{"formula": "chlorinated rutile TiO2(110), with 2.6 terminal Cl and 2.6 bridging Cl per nm²", "case": "surface Ti atom (bonded to 4 O and Cl, and to F of the adsorbate; 2.6 Å below the adsorbate-free surface's top heavy atom) beside reacted F2 (split into 2 × F (on Ti)), coverage 0.87 per nm²", "xc": "r2SCAN ΔSCF on r2SCAN+rVV10 geometries", "remark": "its lab check passed, but had no case like this; the substrate's Ti line converged slowly; other products may be lower; less sure, as electrons probably drifted into a level that the hole pulls down; less sure for a transition metal in a compound", "ΔBE(Ti 2p3/2) vs. the substrate peak [eV]": 0.01, "final-state contribution to the Ti 2p3/2 core-level shift relative to the substrate peak [eV]": 0.11}